When triclinic C4H12BKO12Sr [P1] is calculated with r2SCAN+rVV10 and r2SCAN (remark: signs depend on the cell's orientation), the piezoelectric stress constant (e21) is -0.06 C/m2, the piezoelectric stress constant (e22) is 0.26 C/m2, the piezoelectric stress constant (e23) is -0.21 C/m2, the piezoelectric stress constant (e24) is 0.08 C/m2, the piezoelectric stress constant (e25) is -0.04 C/m2 and the piezoelectric stress constant (e26) is 0.01 C/m2. We ran r2SCAN+rVV10 and r2SCAN on Al3AsTe3 [Cm] (remark: signs depend on the cell's orientation) and found that its piezoelectric stress constant (e11) is 0.17 C/m2, its piezoelectric stress constant (e12) is 0.09 C/m2, its piezoelectric stress constant (e13) is -0.02 C/m2, its piezoelectric stress constant (e15) is 0.11 C/m2, its piezoelectric stress constant (e24) is 0.04 C/m2 and its piezoelectric stress constant (e26) is 0.04 C/m2. We ran r2SCAN on chalcopyrite cadmium silicon phosphide (remark: signs depend on the cell's orientation) and found that its piezoelectric stress constant (e14) is 0.19 C/m2 and its piezoelectric stress constant (e36) is -0.02 C/m2. We ran r2SCAN on rhombohedral V3TaSnO12 [R3c] (remark: signs depend on the cell's orientation) and found that its piezoelectric stress constant (e15) is 0.49 C/m2, its piezoelectric stress constant (e22) is 0.27 C/m2, its piezoelectric stress constant (e31) is 0.29 C/m2 and its piezoelectric stress constant (e33) is 0.15 C/m2. When chalcopyrite copper gallium sulfide is calculated with r2SCAN (remark: signs depend on the cell's orientation), the piezoelectric stress constant (e14) is 0.08 C/m2 and the piezoelectric stress constant (e36) is 0.09 C/m2. We ran r2SCAN+rVV10 and r2SCAN on ZnTe [P63mc] (remark: signs depend on the cell's orientation) and found that its piezoelectric stress constant (e15) is 0.02 C/m2, its piezoelectric stress constant (e31) is 0.02 C/m2 and its piezoelectric stress constant (e33) is -0.06 C/m2. We ran r2SCAN+U and HSE06 on triclinic iron(II) titanate [P1] (remark: signs depend on the cell's orientation) and found that its piezoelectric stress constant (e11) is 0.28 C/m2, its piezoelectric stress constant (e12) is -0.03 C/m2, its piezoelectric stress constant (e13) is 0.15 C/m2, its piezoelectric stress constant (e14) is 0.09 C/m2, its piezoelectric stress constant (e15) is -0.14 C/m2 and its piezoelectric stress constant (e16) is 0.12 C/m2. When orthorhombic HgSrGeSe4 [Ama2] is calculated with r2SCAN+rVV10 and r2SCAN (remark: signs depend on the cell's orientation), the piezoelectric stress constant (e15) is -0.10 C/m2, the piezoelectric stress constant (e24) is -0.11 C/m2, the piezoelectric stress constant (e31) is -0.14 C/m2, the piezoelectric stress constant (e32) is -0.19 C/m2 and the piezoelectric stress constant (e33) is -0.11 C/m2. When orthorhombic BeHgTe2 [Pna2_1] is calculated with r2SCAN+rVV10 and r2SCAN (remark: signs depend on the cell's orientation), the piezoelectric stress constant (e15) is 0.07 C/m2, the piezoelectric stress constant (e24) is 0.09 C/m2, the piezoelectric stress constant (e31) is 0.06 C/m2, the piezoelectric stress constant (e32) is 0.05 C/m2 and the piezoelectric stress constant (e33) is 0.01 C/m2. We ran r2SCAN on cubic PtAsP [P2_13] (remark: signs depend on the cell's orientation) and found that its piezoelectric stress constant (e14) is 0.00 C/m2. When monoclinic ZnNa2Ge2S6 [Cc] is calculated with r2SCAN (remark: signs depend on the cell's orientation), the piezoelectric stress constant (e11) is 0.16 C/m2, the piezoelectric stress constant (e12) is 0.11 C/m2, the piezoelectric stress constant (e13) is 0.21 C/m2, the piezoelectric stress constant (e15) is -0.11 C/m2, the piezoelectric stress constant (e24) is 0.02 C/m2 and the piezoelectric stress constant (e26) is -0.12 C/m2. When trigonal TiBaTeO6 [P312] is calculated with r2SCAN (remark: signs depend on the cell's orientation), the piezoelectric stress constant (e14) is 0.02 C/m2 and the piezoelectric stress constant (e22) is -0.08 C/m2. When tetragonal RuZnSbO6 [P4_2nm] is calculated with r2SCAN and HSE06 (remark: signs depend on the cell's orientation), the piezoelectric stress constant (e15) is -0.04 C/m2, the piezoelectric stress constant (e31) is -0.03 C/m2 and the piezoelectric stress constant (e33) is -0.31 C/m2. When Ba2ZnTe2F2 [P-4m2] is calculated with r2SCAN+rVV10 and r2SCAN (remark: signs depend on the cell's orientation), the piezoelectric stress constant (e15) is 0.04 C/m2 and the piezoelectric stress constant (e31) is -0.07 C/m2. We ran r2SCAN on triclinic Y11La5O24 [P1] (remark: signs depend on the cell's orientation) and found that its piezoelectric stress constant (e11) is -0.04 C/m2, its piezoelectric stress constant (e12) is -0.03 C/m2, its piezoelectric stress constant (e13) is -0.06 C/m2, its piezoelectric stress constant (e14) is 0.03 C/m2, its piezoelectric stress constant (e15) is 0.03 C/m2 and its piezoelectric stress constant (e16) is -0.02 C/m2. When orthorhombic AlAgLa2S5 [Cmc2_1] is calculated with r2SCAN (remark: signs depend on the cell's orientation), the piezoelectric stress constant (e15) is -0.05 C/m2, the piezoelectric stress constant (e24) is 0.33 C/m2, the piezoelectric stress constant (e31) is -0.13 C/m2, the piezoelectric stress constant (e32) is 0.45 C/m2 and the piezoelectric stress constant (e33) is -0.17 C/m2. We ran r2SCAN on Ti3Ni4Bi2Sb2 [I-42m] (remark: signs depend on the cell's orientation) and found that its piezoelectric stress constant (e14) is -0.46 C/m2 and its piezoelectric stress constant (e36) is -0.49 C/m2. When tetragonal RuGaSbO6 [P4_2nm] is calculated with r2SCAN and HSE06 (remark: signs depend on the cell's orientation), the piezoelectric stress constant (e15) is 0.13 C/m2, the piezoelectric stress constant (e31) is 0.08 C/m2 and the piezoelectric stress constant (e33) is 0.09 C/m2. We ran r2SCAN on monoclinic TeSO4 [Cc] (remark: signs depend on the cell's orientation) and found that its piezoelectric stress constant (e11) is -2.30 C/m2, its piezoelectric stress constant (e12) is -0.50 C/m2, its piezoelectric stress constant (e13) is -1.52 C/m2, its piezoelectric stress constant (e15) is -1.65 C/m2, its piezoelectric stress constant (e24) is -0.13 C/m2 and its piezoelectric stress constant (e26) is -0.34 C/m2. We ran r2SCAN and HSE06 on orthorhombic FeZnCu4Ge2S8 [Amm2] (remark: signs depend on the cell's orientation) and found that its piezoelectric stress constant (e15) is 0.02 C/m2, its piezoelectric stress constant (e24) is -0.02 C/m2, its piezoelectric stress constant (e31) is 0.05 C/m2, its piezoelectric stress constant (e32) is -0.04 C/m2 and its piezoelectric stress constant (e33) is 0.00 C/m2. We ran PBEsol+U on trigonal RhLaSbO6 [P312] (remark: signs depend on the cell's orientation) and found that its piezoelectric stress constant (e14) is 0.10 C/m2 and its piezoelectric stress constant (e22) is -0.33 C/m2. When Gd2Ge2O7 [P1] is calculated with r2SCAN and HSE06 (remark: signs depend on the cell's orientation), the piezoelectric stress constant (e11) is -0.10 C/m2, the piezoelectric stress constant (e12) is 0.45 C/m2, the piezoelectric stress constant (e13) is 0.47 C/m2, the piezoelectric stress constant (e14) is -0.31 C/m2, the piezoelectric stress constant (e15) is -0.45 C/m2 and the piezoelectric stress constant (e16) is -0.70 C/m2. When monoclinic KSe3 [C2] is calculated with r2SCAN+rVV10 and r2SCAN (remark: signs depend on the cell's orientation), the piezoelectric stress constant (e14) is 0.11 C/m2, the piezoelectric stress constant (e16) is -0.04 C/m2, the piezoelectric stress constant (e21) is -0.14 C/m2, the piezoelectric stress constant (e22) is 0.29 C/m2, the piezoelectric stress constant (e23) is 0.36 C/m2 and the piezoelectric stress constant (e25) is -0.05 C/m2. When triclinic In3CuSe5 [P1] is calculated with r2SCAN+rVV10 and r2SCAN (remark: signs depend on the cell's orientation), the piezoelectric stress constant (e21) is 0.04 C/m2, the piezoelectric stress constant (e22) is 0.04 C/m2, the piezoelectric stress constant (e23) is 0.10 C/m2, the piezoelectric stress constant (e24) is 0.00 C/m2, the piezoelectric stress constant (e25) is 0.11 C/m2 and the piezoelectric stress constant (e26) is 0.16 C/m2.